DFT results

With HSE06 + spin-orbit coupling, we obtain for the Si0.25Ge0.75/Si0.6875Ge0.3125 interface, (001) orientation, at the in-plane lattice constant of Si0.75Ge0.25 a conduction band offset (Si0.6875Ge0.3125 relative to Si0.25Ge0.75) of -0.175 eV, a valence band offset (Si0.25Ge0.75 relative to Si0.6875Ge0.3125) of 0.457 eV, a computed bandgap of Si0.25Ge0.75 of 0.728 eV and a computed bandgap of Si0.6875Ge0.3125 of 1.01 eV.
With HSE06 + spin-orbit coupling, we obtain for Al0.9375Ga0.0625P0.6875Sb0.3125/GaAs0.1875P0.8125 on AlAs0.0625P0.9375(110) a conduction band offset (GaAs0.1875P0.8125 relative to Al0.9375Ga0.0625P0.6875Sb0.3125) of 0.838 eV, a valence band offset (Al0.9375Ga0.0625P0.6875Sb0.3125 relative to GaAs0.1875P0.8125) of 0.424 eV, a computed bandgap of Al0.9375Ga0.0625P0.6875Sb0.3125 of 0.859 eV and a computed bandgap of GaAs0.1875P0.8125 of 2.12 eV.
With a dielectric-dependent hybrid + spin-orbit coupling, we obtain for the potassium tantalate/Ca0.5Pb0.5SnO3 interface, (001) orientation, at the in-plane lattice constant of KTaO3 (remark: this method failed a lab check: barrier for electrons) a conduction band offset (Ca0.5Pb0.5SnO3 relative to KTaO3) of 0.386 eV.
Calculations on the InAs0.3125P0.6875/zinc telluride interface, (110) orientation, at the in-plane lattice constant of InAs with HSE06 + spin-orbit coupling (remark: this method failed a lab check: barrier for electrons) yield a conduction band offset (ZnTe relative to InAs0.3125P0.6875) of 1.40 eV.
Calculations on In0.5Al0.5As/GaAs0.375Sb0.625 on InP(001) with HSE06 + spin-orbit coupling yield a conduction band offset (GaAs0.375Sb0.625 relative to In0.5Al0.5As) of 0.0223 eV, a valence band offset (In0.5Al0.5As relative to GaAs0.375Sb0.625) of -0.804 eV, a computed bandgap of In0.5Al0.5As of 1.43 eV and a computed bandgap of GaAs0.375Sb0.625 of 0.648 eV.
Calculations on the gallium arsenide/aluminum arsenide interface, (001) orientation, at the in-plane lattice constant of In0.3Ga0.7As with HSE06 + spin-orbit coupling yield a conduction band offset (AlAs relative to GaAs) of 0.246 eV, a valence band offset (GaAs relative to AlAs) of 0.596 eV, a computed bandgap of GaAs of 0.964 eV and a computed bandgap of AlAs of 1.81 eV. Experimentally, the interface of AlAs with GaAs has a valence band offset of 0.55 eV (GaAs's edge is the higher, at Γ point). Experimentally, the interface of GaAs with AlAs has a conduction band offset of 0.29 eV (AlAs's edge is the higher, 300 K).
With HSE06 + spin-orbit coupling, we obtain for the zinc oxide/Mg0.125Cd0.0625Zn0.8125O interface, (0001) orientation, at the in-plane lattice constant of ZnO a conduction band offset (Mg0.125Cd0.0625Zn0.8125O relative to ZnO) of -0.000371 eV, a computed bandgap of ZnO of 2.47 eV and a computed bandgap of Mg0.125Cd0.0625Zn0.8125O of 2.53 eV.
With HSE06 + spin-orbit coupling, we obtain for Ge/Si on Ge(001) a conduction band offset (Si relative to Ge) of -0.769 eV, a valence band offset (Ge relative to Si) of 0.522 eV, a computed bandgap of Ge of 0.716 eV and a computed bandgap of Si of 0.469 eV. When the interface of Ge with Si is measured, the valence band offset is 0.22 eV (in size, Si grown on Ge, approximate, not strain-free). When the interface of Si with Ge is measured, the conduction band offset is 0.15 eV (in size, electron affinity difference from n-n heterojunction barriers, current density).